Calculated properties

optB88-vdW run on tetragonal NiCo2Fe (No. 123) finished: calculated band gap = 0.0 eV
rev-vdW-DF2 run on CuAlTi2O6 (R3), -2.25% biaxial strain in the (0001) plane finished: calculated band gap = 1.0 eV
GGA-PBE run on MoS2, isolated sheet finished: calculated band gap = 1.7 eV
GGA-PBEsol run on La2RuAl8 (P4/mmm) finished: calculated band gap = 0.0 eV
HSE06@PBE run on Al4TeSe2S (P3m1), on the lattice of Ga4TeSe2S finished: calculated band gap = 1.4 eV
HSE run on TiBr2, sheet, -1.2% uniaxial strain along a shortest lattice vector finished: calculated band gap = 0.9 eV
PBEsol0 run on tetragonal SnTiPb2O6 (No. 99), ε_[110] = +2%, uniaxial finished: calculated band gap = 3.0 eV
GGA-PBEsol run on PdPtGeSi (Pm), +1% biaxial strain in the (001) plane finished: calculated band gap = 0.0 eV
GW (G₀W₀@PBE) run on ZnTe finished: calculated band gap = 2.3 eV; vs experiment: band gap 2.26 eV (298 K)
r²SCAN run on HfTi6C7 (R-3m) finished: calculated band gap = 0.0 eV
SCAN run on dolomite-type SrB2SnO6 (R-3), +1% biaxial strain in the (0001) plane finished: calculated band gap = 4.1 eV
HSE06@PBE run on GaAlN2O8 (C2), +0.8% biaxial strain in the (001) plane finished: calculated band gap = 6.2 eV
HSE06@PBE run on NaYF4 (R-3m) finished: calculated band gap = 9.3 eV
DFT-LDA run on orthorhombic CdCoH3 (No. 63), at 4 GPa finished: calculated band gap = 0.0 eV
GW (G₀W₀@LDA) run on trigonal ordered W0.5Mo0.5S1.5Se0.5 (No. 156), under biaxial strain of -0.5% in the (0001) plane (remark: doubtful) finished: calculated band gap = 1.2 eV
AM05 run on monoclinic Sb4Bi3Br3 (No. 12), using the Sb4Bi3Cl3 cell parameters finished: calculated band gap = 0.0 eV